Calculated properties

We ran r2SCAN on Zn2Sn2As3P(100) [C2] (remark: may be polar) and found that its surface formation energy is 0.95 J m⁻².
We ran r2SCAN on CrMoO4(112) [Cmmm] and found that its surface formation energy is 1.37 J m⁻².
When Cu2HgSnTe2S2(100) [C2] is calculated with r2SCAN+rVV10, the surface formation energy is 0.41 J m⁻².
We ran r2SCAN on the (11-1) surface of Sr2CaMoO6 [P21/c] and found that its surface formation energy is 1.04 J m⁻².
When the (013) surface of AgBi4Cu3W8O32 [P-1] is calculated with r2SCAN, the surface formation energy is 0.47 J m⁻².
We ran r2SCAN on Zr4Re2N(331) [Fd-3m] and found that its surface formation energy is 2.31 J m⁻².
When Lu3GeSe2(010) [Immm] is calculated with r2SCAN+rVV10, the surface formation energy is 0.92 J m⁻².
When V20Si4C7P(100) [Cmm2] is calculated with r2SCAN, the surface formation energy is 3.00 J m⁻².